First-principles data

Y2Ir3Ge4 (Cmce); r²SCAN; average net Bader charge per Y atom: 1.71 e; average net Bader charge per Ir atom: -1.08 e; average net Bader charge per Ge atom: -0.04 e
C14H8AgN5 (C2/c); r2SCAN+rVV10; average net Bader charge per Ag atom: 0.67 e; average net Bader charge per C atom: 0.37 e; average net Bader charge per N atom: -1.31 e; average net Bader charge per H atom: 0.09 e
SnZn3K2As4 (Cm); r2SCAN+rVV10; average net Bader charge per K atom: 0.77 e; average net Bader charge per Zn atom: 0.54 e; average net Bader charge per Sn atom: 0.77 e; average net Bader charge per As atom: -0.98 e
Ta2RuPd (P4/mmm); r²SCAN; average net Bader charge per Ta atom: 1.03 e; average net Bader charge per Ru atom: -1.12 e; average net Bader charge per Pd atom: -0.94 e
ScLa2Rb3Te6 (C2/m); r2SCAN+rVV10; average net Bader charge per Rb atom: 0.78 e; average net Bader charge per La atom: 1.75 e; average net Bader charge per Sc atom: 1.74 e; average net Bader charge per Te atom: -1.26 e
PbTcO4I (C2/m); r2SCAN+rVV10; average net Bader charge per Pb atom: 1.37 e; average net Bader charge per Tc atom: 2.61 e; average net Bader charge per O atom: -0.88 e; average net Bader charge per I atom: -0.46 e
La3RhIn5 (P-62m); r²SCAN; average net Bader charge per La atom: 1.36 e; average net Bader charge per Rh atom: -1.20 e; average net Bader charge per In atom: -0.58 e
Pd3YLa (Cmcm); r²SCAN; average net Bader charge per La atom: 1.60 e; average net Bader charge per Y atom: 1.68 e; average net Bader charge per Pd atom: -1.10 e